DFT results

At the r²SCAN with semicore states level, a Ga atom (bonded to 4 O at 1.83 to 1.85 Å) in Ga2O3 with an amorphous structure (defect-free, quenched sample 2) (remark: such values missed their lab check; a learned potential made the glass) shows a quadrupole interaction constant C_Q of the ⁷¹Ga nucleus of 13.7 MHz.

At the r2SCAN level, a Ga atom (bonded to 4 O; 2.37 Å from the defect) at an O vacancy holding one H (charge -1; as H on metal; the missing O was bonded to 1 In, 1 Ga and 2 Zn; nearest metals Zn at 1.4 Å, Ga at 1.6 Å, Zn at 2.3 Å, In at 2.4 Å and Ga at 3.4 Å) in amorphous In-Ga-Zn oxide (In:Ga:Zn = 1:3:2) (remark: such values missed their lab check; a learned potential made the glass; it may ionize in a larger cell; metals trap two of the electrons, and in HSE06 such forms are almost never as stable as charge +1) shows a quadrupole interaction constant C_Q of the ⁷¹Ga nucleus of -25.2 MHz and an electric field gradient asymmetry parameter of 0.48.

According to HSE06 on r²SCAN geometries, a Ga atom (bonded to 4 O at 1.81 to 1.90 Å) (the lower in coupling of 2 such) in amorphous InGaZnO4 of low density (5.24 g/cm³) (defect-free, quenched sample 4) (remark: such values missed their lab check; a learned potential made the glass) has a quadrupole interaction constant C_Q of the ⁷¹Ga nucleus of 19.0 MHz.

At the HSE06 on r²SCAN geometries level, a Ga atom (bonded to 5 O; to 4 O without the defect; 3.89 Å from the defect) at an O vacancy holding one H (charge -1; as H on metal; the missing O was bonded to 2 In and 1 Ga; nearest metals Ga at 1.8 Å, In at 2.2 Å, In at 2.2 Å, Ga at 3.4 Å and In at 3.5 Å) in amorphous InGaZnO_x (In/Ga/Zn molar ratio 2/3/1) (remark: such values missed their lab check; a learned potential made the glass; it may ionize in a larger cell; metals trap two of the electrons, and in HSE06 such forms are almost never as stable as charge +1; includes a lasting rearrangement of the glass) shows a quadrupole interaction constant C_Q of the ⁷¹Ga nucleus of -12.3 MHz.

At the HSE06 on r²SCAN geometries level, a Ga atom (bonded to 4 O; 3.79 Å from the defect) at an O vacancy (charge 0; the missing O was bonded to 1 In, 1 Ga and 2 Zn; nearest metals Ga at 1.6 Å, Zn at 1.7 Å, In at 2.4 Å, Zn at 2.6 Å and Zn at 3.3 Å) in amorphous InGaZnO_x (In/Ga/Zn molar ratio 1/1/4) (remark: such values missed their lab check; a learned potential made the glass) shows a quadrupole interaction constant C_Q of the ⁷¹Ga nucleus of 11.5 MHz.

According to r2SCAN, a Ga atom (bonded to 5 O; to 4 O without the defect; 2.30 Å from the defect) at interstitial H (charge -1; as a hydroxyl; nearest metals Ga at 2.3 Å, Ga at 2.4 Å, Ga at 2.4 Å, Ga at 2.9 Å and Ga at 3.0 Å) in amorphous Ga-Zn oxide (Ga:Zn = 5:1) (remark: such values missed their lab check; a learned potential made the glass; metals trap two of the electrons, and in HSE06 such forms are almost never as stable as charge +1) has a quadrupole interaction constant C_Q of the ⁷¹Ga nucleus of 12.4 MHz and an electric field gradient asymmetry parameter of 0.36.

According to HSE06 on r²SCAN geometries, a Ga atom (bonded to 4 O at 1.80 to 1.91 Å) (the higher in coupling of 2 such) in amorphous In-Ga-Zn oxide (In:Ga:Zn = 2:1:1) (defect-free, quenched sample 1) (remark: such values missed their lab check; a learned potential made the glass) has a quadrupole interaction constant C_Q of the ⁷¹Ga nucleus of 19.9 MHz.

At the LAK on r²SCAN geometries level, a Ga atom (bonded to 5 O; 3.00 Å from the defect) at an O vacancy (charge +2; the missing O was bonded to 2 In and 1 Ga; nearest metals In at 2.1 Å, In at 2.7 Å, Ga at 3.0 Å, Ga at 3.1 Å and Ga at 3.2 Å) in non-crystalline In-Ga oxide of metal composition In:Ga = 1:1 (remark: such values missed their lab check; a learned potential made the glass; includes a lasting rearrangement of the glass) shows a quadrupole interaction constant C_Q of the ⁷¹Ga nucleus of 16.2 MHz.

According to LAK on r²SCAN geometries, a Ga atom (bonded to 4 O; to 5 O without the defect; 1.90 Å from the defect) at an O vacancy (charge +2; the missing O was bonded to 1 Ga and 2 Zn; nearest metals Ga at 1.9 Å, Zn at 2.9 Å, Ga at 2.9 Å, Zn at 3.0 Å and Zn at 3.1 Å) in amorphous Ga-Zn oxide (Ga:Zn = 2:1) (remark: such values missed their lab check; a learned potential made the glass) has a quadrupole interaction constant C_Q of the ⁷¹Ga nucleus of 40.0 MHz.

According to HSE06 on r²SCAN geometries, a Ga atom (with a share of the trapped electrons; neighbours O at 1.88, 1.88 and 1.92 Å; nearest metal In at 2.68 Å; 1.49 Å from the defect) at an O vacancy (charge 0; the missing O was bonded to 2 In and 2 Ga; nearest metals Ga at 1.5 Å, In at 1.9 Å, In at 2.3 Å, Ga at 2.5 Å and Ga at 3.4 Å) in non-crystalline In-Ga oxide of metal composition In:Ga = 1:2 (remark: such values missed their lab check; a learned potential made the glass; the sign means little, as η is near 1) has a quadrupole interaction constant C_Q of the ⁷¹Ga nucleus of 16.5 MHz and an electric field gradient asymmetry parameter of 0.93.

At the r2SCAN level, a Ga atom (bonded to 4 O; 3.05 Å from the defect) at interstitial H (charge -1; as a hydroxyl; nearest metals Ga at 2.4 Å, In at 2.5 Å, Ga at 3.0 Å, In at 3.3 Å and Ga at 3.3 Å) in amorphous In-Ga-Zn oxide (In:Ga:Zn = 1:2:1) (remark: such values missed their lab check; a learned potential made the glass; metals trap two of the electrons, and in HSE06 such forms are almost never as stable as charge +1; includes a lasting rearrangement of the glass) shows a quadrupole interaction constant C_Q of the ⁷¹Ga nucleus of -5.0 MHz and an electric field gradient asymmetry parameter of 0.82.

According to r2SCAN, a Ga atom (neighbours O at 1.83, 1.83 and 1.86 Å; H at 1.63 Å; nearest metal Zn at 3.02 Å; 1.63 Å from the defect) at an O vacancy holding one H (charge +1; as H on metal; the missing O was bonded to 1 Ga and 2 Zn; nearest metals Ga at 1.8 Å, Zn at 1.9 Å, Zn at 2.3 Å, Zn at 2.6 Å and Ga at 3.3 Å) in amorphous In-Ga-Zn oxide (In:Ga:Zn = 1:3:6) (remark: such values missed their lab check; a learned potential made the glass) has a quadrupole interaction constant C_Q of the ⁷¹Ga nucleus of -7.7 MHz and an electric field gradient asymmetry parameter of 0.40.

According to r2SCAN, a Ga atom (bonded to 4 O; 2.92 Å from the defect) at interstitial H (charge -1; as a hydroxyl; nearest metals Ga at 2.3 Å, In at 2.7 Å, Ga at 2.9 Å, In at 2.9 Å and Ga at 2.9 Å) in amorphous In-Ga-Zn oxide (In:Ga:Zn = 2:2:1) (remark: such values missed their lab check; a learned potential made the glass; metals trap two of the electrons, and in HSE06 such forms are almost never as stable as charge +1) has a quadrupole interaction constant C_Q of the ⁷¹Ga nucleus of 12.6 MHz and an electric field gradient asymmetry parameter of 0.54.

At the r2SCAN level, a Ga atom (bonded to 4 O; to 5 O without the defect; 2.01 Å from the defect) at an O vacancy (charge +2; the missing O was bonded to 1 In and 2 Ga; nearest metals Ga at 2.0 Å, In at 2.1 Å, Ga at 2.3 Å, Zn at 2.7 Å and In at 3.4 Å) in amorphous In-Ga-Zn oxide (In:Ga:Zn = 3:1:1) (remark: such values missed their lab check; a learned potential made the glass) shows a quadrupole interaction constant C_Q of the ⁷¹Ga nucleus of 27.8 MHz and an electric field gradient asymmetry parameter of 0.65.

At the LAK on r²SCAN geometries level, a Ga atom (bonded to 4 O and 1 H; to 5 O without the defect; 2.03 Å from the defect) at an O vacancy holding two H (charge +2; as one H on metal and a hydroxyl; the missing O was bonded to 1 In and 3 Ga; nearest metals Ga at 1.9 Å, Ga at 2.2 Å, Ga at 2.3 Å, In at 2.5 Å and Ga at 3.6 Å) in non-crystalline In-Ga oxide of metal composition In:Ga = 1:5 (remark: such values missed their lab check; a learned potential made the glass) shows a quadrupole interaction constant C_Q of the ⁷¹Ga nucleus of 18.9 MHz.

At the LAK on r²SCAN geometries level, a Ga atom (bonded to 4 O at 1.83 to 1.89 Å) in amorphous In-Ga-Zn oxide (In:Ga:Zn = 1:4:1) (defect-free, quenched sample 1) (remark: such values missed their lab check; a learned potential made the glass) shows a quadrupole interaction constant C_Q of the ⁷¹Ga nucleus of -20.4 MHz.

At the r2SCAN level, a Ga atom (bonded to 4 O; 3.18 Å from the defect) at interstitial H (charge -1; as H on metal; nearest metals In at 1.9 Å, In at 2.0 Å, Ga at 2.8 Å, Ga at 3.2 Å and In at 3.4 Å) in non-crystalline In-Ga oxide of metal composition In:Ga = 3:1 (remark: such values missed their lab check; a learned potential made the glass; usually not the lowest form at this charge; the sign means little, as η is near 1) shows a quadrupole interaction constant C_Q of the ⁷¹Ga nucleus of -17.8 MHz and an electric field gradient asymmetry parameter of 0.95.